Computed values

r²SCAN+rVV10 predicts that C9H11BBrF4FeO2Sb (P-1, No. 2) has an O 2p orbital occupancy per atom of 4.4, a centre of gravity of the occupied O 2p states with respect to the top of the valence band of -5.56 eV, a Br 4p orbital occupancy per atom of 5.4, a centre of gravity of the occupied Br 4p states with respect to the top of the valence band of -1.18 eV, a F 2p orbital occupancy per atom of 5.6 and a centre of gravity of the occupied F 2p states with respect to the top of the valence band of -3.87 eV.
DFT (r2SCAN) gives SrIrAs (I4_1md, No. 109) an unscreened Drude plasma energy of 2.49 eV, a minimum unscreened ħω_p over polarizations of 2.40 eV, a lowest plasmon energy of 13.90 eV, an absorptance averaged over the solar spectrum in the opaque limit of 48 %, a daylight transmittance of a 10 nm film of 32 % and a spectral width of the hyperbolic regime of 0.00 eV.
DFT (r2SCAN) gives LiHgPuO5 (C2/c, No. 15) a m_h* (∥ b) of 1.8 m0, an effective hole mass along a direction tilted 13° from the normal to the b–c plane of 5.5 m0 and a valence-band hole effective mass at an angle of 13° to c of 8.0 m0.
DFT (r2SCAN) gives Mg8Pd2Pt (C2/m, No. 12) a plasma energy ħω_p of 5.92 eV, a Fermi velocity v_F (rms) of 8.77 ×10⁵ m/s, an electrical resistivity times electron MFP of 12.9 ×10⁻¹⁶ Ω m², a lowest plasma frequency ω_p of 5.18 eV, a plasma frequency along the direction where it is highest of 6.31 eV and a product of resistivity and electron mean free path along the most favourable axis of 11.4 ×10⁻¹⁶ Ω m².
r²SCAN+U shifted to the HSE06 gap predicts that KMnCl3 (Pnma) has a direct-transition absorption onset at α = 1 × 10⁴ cm⁻¹ of 5.75 eV, a calculated absorption onset relative to the band gap of 0.88 eV, a direct-transition absorption onset at α = 10 × 10⁴ cm⁻¹ of 6.46 eV, an absorption coefficient at 589 nm from direct transitions of 0.00 per μm and an ideal solar conversion efficiency of a 0.5 micron thick PV cell without phonon-assisted absorption of 0.0 %.
DFT (r2SCAN) gives UO2Br2 (Pnma) a r2SCAN band gap without spin-orbit coupling of 1.55 eV.
DFT (r2SCAN) predicts that CuIrF6 (P-1, No. 2) has an elastic constant C11 of 72.6 GPa, an elastic constant C12 of 17.7 GPa, an elastic constant C13 of 39.9 GPa, an elastic constant C22 of 50.3 GPa, an elastic constant C23 of 33.4 GPa and an elastic constant C33 of 89.9 GPa.
DFT (r2SCAN) predicts that La3Ru (Cmcm, No. 63) has a crystallographic density D_x of 6.80 g/cm³.
DFT (r2SCAN) predicts that spinel HgAl2S4 has a main component V_zz of the EFG tensor at Hg of 0.00 ×10²¹ V/m², a main component V_zz of the EFG tensor at Al of -0.53 ×10²¹ V/m², an electric field gradient asymmetry η at the aluminum nucleus of 0.00, an Al quadrupolar coupling constant C_Q (absolute value) of 1.88 MHz, a highest pure quadrupole resonance frequency of aluminum of 0.565 MHz and a main component V_zz of the EFG tensor at S of 3.47 ×10²¹ V/m².
r²SCAN+rVV10 gives As2S3O12 (P2_1/c, No. 14) a K/μ of 2.52, a v_l of 3.45 km/s, a transverse sound velocity of 1.76 km/s, a mean sound velocity v_m of 1.97 km/s, a Debye temperature θ_D of 246 K and a lower limit of lattice thermal conductivity of 0.68 W/(m K).
DFT (r2SCAN) gives the 119Sn Mössbauer resonance in La3Sn4 (Cmcm, No. 63) a mean IS (vs. CaSnO3 or SnO2) of 2.10 mm/s.
DFT (r2SCAN) gives Zr5SiSb3 (P6_3/mcm, No. 193) an unscreened Drude plasma energy of 2.59 eV, a minimum unscreened ħω_p over polarizations of 2.28 eV, a lowest plasmon energy of 17.66 eV, a Q_LSP (−ε′/ε″) at 633 nm of 0.18, an absorptance averaged over the solar spectrum in the opaque limit of 43 % and a daylight transmittance of a 10 nm film of 28 %.